Relaxed structures from a DFT study of B on In's site next to interstitial H in InP (F-43m)

They can include metastable forms, forms that only their symmetry keeps from distorting, and reference structures, such as a clean host or a free molecule. Many lattices were held, and may come from another functional. Learned potentials proposed many of the starting structures, and made any amorphous part.

A supercell with the defect (1 B, 1 H, 31 In and 32 P atoms, charge +1), relaxed in r2SCAN:
65
Lattice="0 0 11.8134 0 11.8135 0 -11.8135 0 0" pbc="T T T"
In -0.046 0.006 0.043
In -8.848 2.935 0
In -5.901 5.865 0.041
In -0.002 5.906 0.001
In -8.882 8.841 0.023
In -2.975 8.871 0.007
P -4.409 1.495 1.435
P -7.368 10.36 1.424
P -10.272 1.441 1.523
P -7.384 4.381 1.525
P -1.476 4.431 1.476
P -10.347 7.37 1.509
P -4.469 7.446 1.527
P -1.524 10.336 1.528
In -11.762 2.977 2.93
In -2.937 5.961 2.933
In -2.961 0.074 2.961
In -5.835 2.946 2.961
In -8.847 5.906 2.972
In 0.001 8.878 2.97
In -5.942 9.001 3.011
In -8.721 11.796 3.016
P -1.43 1.496 4.411
P -4.409 4.472 4.413
P -7.371 7.421 4.432
P -10.296 10.349 4.429
P -10.271 4.384 4.466
P -1.518 7.446 4.46
P -7.026 1.277 4.63
P -4.621 10.685 4.612
B -5.473 0.418 5.489
In -2.961 2.945 5.833
In -11.775 0.021 5.885
In -8.721 2.89 5.925
In -5.883 5.95 5.887
In -0.046 5.864 5.901
In -8.946 8.778 5.906
In -3.012 8.999 5.92
H -6.766 10.956 6.765
P -4.621 1.294 7.036
P -10.296 1.476 7.371
P -1.524 4.378 7.384
P -7.368 4.483 7.36
P -10.398 7.323 7.408
P -4.42 7.419 7.373
P -1.427 10.355 7.365
P -7.576 10.136 7.584
In -5.942 2.896 8.72
In -3.011 11.8 8.722
In 0.001 2.936 8.842
In -2.974 5.9 8.85
In -8.946 0 8.942
In -8.882 5.883 8.878
In -5.894 8.778 8.942
In -0.034 8.84 8.88
P -1.518 1.446 10.274
P -7.372 1.476 10.299
P -10.348 4.398 10.349
P -4.468 4.381 10.274
P -4.421 10.348 10.302
P -7.404 7.327 10.392
P -1.509 7.368 10.354
P -10.397 10.312 10.397
In -5.885 0.021 11.77
In -2.937 2.974 11.759

A supercell with the defect (1 B, 1 H, 31 In and 32 P atoms, charge +1), relaxed in HSE06:
65
Lattice="0 0 11.8134 0 11.8135 0 -11.8135 0 0" pbc="T T T"
In -0.045 0.006 0.042
In -8.847 2.935 0.001
In -5.901 5.866 0.041
In -0.002 5.906 0.001
In -8.883 8.841 0.024
In -2.974 8.873 0.008
P -4.409 1.495 1.435
P -7.369 10.359 1.424
P -10.272 1.442 1.522
P -7.381 4.381 1.524
P -1.476 4.432 1.475
P -10.347 7.37 1.509
P -4.467 7.446 1.525
P -1.523 10.339 1.529
In -11.762 2.976 2.931
In -2.937 5.96 2.933
In -2.961 0.076 2.961
In -5.832 2.946 2.961
In -8.846 5.905 2.972
In -11.812 8.878 2.971
In -5.943 8.999 3.009
In -8.723 11.793 3.013
P -1.43 1.496 4.41
P -4.409 4.473 4.412
P -7.373 7.421 4.432
P -10.297 10.349 4.43
P -10.272 4.384 4.465
P -1.519 7.446 4.46
P -7.028 1.28 4.627
P -4.619 10.684 4.61
B -5.472 0.421 5.486
In -2.961 2.945 5.831
In -11.775 0.021 5.886
In -8.723 2.892 5.928
In -5.884 5.949 5.886
In -0.045 5.865 5.9
In -8.946 8.778 5.907
In -3.011 8.997 5.923
H -6.764 10.955 6.765
P -4.619 1.297 7.036
P -10.297 1.476 7.371
P -1.523 4.378 7.382
P -7.369 4.483 7.36
P -10.398 7.325 7.407
P -4.421 7.418 7.373
P -1.429 10.355 7.365
P -7.576 10.135 7.585
In -5.943 2.898 8.721
In -3.011 11.797 8.724
In 0.001 2.936 8.842
In -2.973 5.898 8.848
In -8.945 -0.001 8.942
In -8.883 5.883 8.879
In -5.895 8.777 8.943
In -0.035 8.839 8.881
P -1.518 1.447 10.274
P -7.372 1.475 10.299
P -10.348 4.398 10.35
P -4.467 4.381 10.274
P -4.422 10.347 10.303
P -7.405 7.328 10.392
P -1.509 7.367 10.353
P -10.398 10.313 10.396
In -5.884 0.021 11.771
In -2.937 2.974 11.76

A supercell with the defect (1 B, 1 H, 31 In and 32 P atoms, charge +1), relaxed in PBEsol:
65
Lattice="0 0 11.8134 0 11.8135 0 -11.8135 0 0" pbc="T T T"
In -0.047 0.005 0.042
In -5.902 5.866 0.041
In -0.002 5.906 0.001
In -8.884 8.84 0.024
In -2.975 8.869 0.01
P -4.409 1.494 1.436
P -7.369 10.36 1.422
P -10.272 1.439 1.521
P -7.386 4.382 1.524
P -1.477 4.432 1.476
P -10.348 7.37 1.509
P -4.471 7.445 1.528
P -1.525 10.337 1.529
In -11.758 2.98 2.927
In -2.937 5.962 2.933
In -2.962 0.076 2.964
In -5.835 2.946 2.961
In -8.847 5.907 2.973
In 0.001 8.879 2.971
In -5.942 9.004 3.014
In -8.719 11.796 3.017
P -1.427 1.498 4.409
P -4.409 4.472 4.413
P -7.372 7.421 4.433
P -10.296 10.35 4.43
P -10.271 4.385 4.468
P -1.518 7.447 4.461
P -7.023 1.274 4.632
P -4.622 10.687 4.614
B -5.481 0.409 5.498
In -2.962 2.943 5.831
In -11.776 0.021 5.886
In -8.719 2.889 5.924
In -5.883 5.949 5.887
In -0.047 5.864 5.901
In -8.945 8.781 5.909
In -3.014 9 5.92
H -6.749 10.974 6.746
P -4.622 1.293 7.033
P -10.296 1.476 7.37
P -1.525 4.378 7.383
P -7.369 4.484 7.36
P -10.398 7.324 7.408
P -4.419 7.417 7.374
P -1.426 10.355 7.366
P -7.571 10.139 7.581
In -5.942 2.893 8.717
In -3.014 11.801 8.72
In 0.001 2.935 8.841
In -8.884 5.883 8.879
In -2.976 5.897 8.851
In -5.893 8.779 8.941
In -0.035 8.838 8.882
In -8.944 11.811 8.939
P -1.518 1.446 10.274
P -7.372 1.474 10.299
P -10.349 4.398 10.349
P -4.471 4.378 10.275
P -4.419 10.346 10.303
P -7.405 7.329 10.391
P -1.51 7.366 10.354
P -10.398 10.312 10.396
In -5.883 0.02 11.771
In -8.848 2.934 11.812
In -2.936 2.974 11.759

A supercell with the defect (1 B, 1 H, 31 In and 32 P atoms, charge +1), relaxed in RPBE:
65
Lattice="0 0 11.8134 0 11.8135 0 -11.8135 0 0" pbc="T T T"
In -0.049 0.009 0.045
In -8.848 2.933 -0.001
In -5.9 5.864 0.043
In -0.002 5.906 0.001
In -8.884 8.84 0.021
In -2.975 8.87 0.01
P -4.41 1.494 1.437
P -7.369 10.361 1.419
P -10.271 1.438 1.524
P -7.385 4.379 1.526
P -1.478 4.431 1.476
P -10.348 7.369 1.509
P -4.474 7.447 1.529
P -1.527 10.337 1.532
In -11.761 2.979 2.928
In -2.938 5.963 2.932
In -2.969 0.068 2.97
In -5.842 2.939 2.967
In -8.847 5.907 2.974
In -11.811 8.88 2.971
In -5.94 9.007 3.014
In -8.717 11.799 3.018
P -1.431 1.496 4.411
P -4.41 4.469 4.413
P -7.37 7.422 4.431
P -10.294 10.352 4.428
P -10.271 4.383 4.469
P -1.519 7.448 4.462
P -7.028 1.268 4.639
P -4.631 10.682 4.623
B -5.485 0.406 5.501
In -2.968 2.937 5.838
In -11.774 0.022 5.884
In -8.717 2.889 5.921
In -0.049 5.862 5.897
In -5.88 5.951 5.886
In -8.943 8.782 5.907
In -3.013 9.003 5.916
H -6.745 10.976 6.743
P -4.631 1.284 7.039
P -10.294 1.479 7.369
P -1.527 4.375 7.383
P -7.369 4.487 7.359
P -10.398 7.324 7.406
P -4.414 7.418 7.371
P -1.424 10.355 7.365
P -7.559 10.148 7.571
In -5.94 2.893 8.714
In -3.013 11.804 8.717
In -11.811 2.936 8.84
In -8.884 5.885 8.88
In -2.975 5.897 8.85
In -5.886 8.782 8.939
In -0.035 8.838 8.882
In -8.942 11.812 8.938
P -1.519 1.445 10.272
P -7.371 1.476 10.298
P -4.473 4.377 10.273
P -4.414 10.35 10.302
P -10.348 4.398 10.35
P -7.401 7.33 10.39
P -1.511 7.365 10.355
P -10.398 10.314 10.396
In -5.881 0.022 11.769
In -2.937 2.975 11.758
